Computed values

NSbZn (Cm, no. 8), point defect Al_Zn (site 2 of 2), 1 out of 10 by LDA (remark: doubtful: the average over energy may be far from the value at the Fermi level itself, and can even change the other way) → density of states within about 0.4 eV of the Fermi level 0.171 states/eV per atom
Co₂InU₂ (P4/mbm, no. 127), point defect Y_U, 1 out of 12 by HSE06 → density of states within about 0.4 eV of the Fermi level 0.656 states/eV per atom